Simulation summary

r2SCANh predicts that SnSe2O6 in P21/c (+2.4% biaxial strain in the (100) plane, other dimensions held) has a computed Eg (direct) of 4.840 eV. LDA gives Mg2CdZnO4 in Cm (+0.5% biaxial strain in the (001) plane) a computed Eg (direct) of 1.238 eV. GW (G0W0 from PBE) predicts that Zn2Cd2S3Se in R3m has a computed Eg (direct) of 2.110 eV. HSE06 predicts that SnBa4SiTe8 in Pm has a computed Eg (direct) of 1.516 eV. HSE12 gives Ca2AsPS6 in R3 (under biaxial strain of +1% in the (0001) plane) a computed Eg (direct) of 3.854 eV. DD-RSH-CAM predicts that CsNa2LaCl6 in R3 has a computed Eg (direct) of 8.737 eV. HISS+SOC gives In5P2As2Sb in Cm (uniaxial strain ε = +1.6% along [100]) a computed Eg (direct) of 0.702 eV, a strain energy Es of 2.308 meV/atom and a tension-positive uniaxial stress of 1.659 GPa. vdW-DF-cx gives half-Heusler PdScSb in F-43m a computed Eg (direct) of 1.139 eV. PBE0 predicts that Li2O in P42/mnm (under biaxial strain of -2.4% in the (110) plane) has a computed Eg (direct) of 5.815 eV. r2SCAN+D4 gives InAlGa2Sb4 in Amm2 a computed Eg (direct) of 0.475 eV. HSE06 gives Ga2RaH6 in R3m a computed Eg (direct) of 3.477 eV. HSE06 gives ZnHgSeTe in P3m1 a computed Eg (direct) of 0.241 eV.